{"compound": "amorphous InGaZnO4 (a-InGaZnO4)", "system": "O atom (bonded to 1 In, 1 Ga and 1 Zn; 3.92 Å from the defect) at an O vacancy holding two H (charge 0; as two H on metals; the missing O was bonded to 1 Ga and 2 Zn; nearest metals Zn at 1.5 Å, Zn at 2.7 Å, Zn at 2.8 Å, Zn at 3.5 Å and Ga at 3.5 Å)", "method": "LAK on r2SCAN geometries", "remark": "such values missed their lab check; a learned potential made the glass; the structure isn't a minimum in HSE06; includes a lasting rearrangement of the glass", "oxygen-17 quadrupolar coupling C_Q [MHz]": 4.82}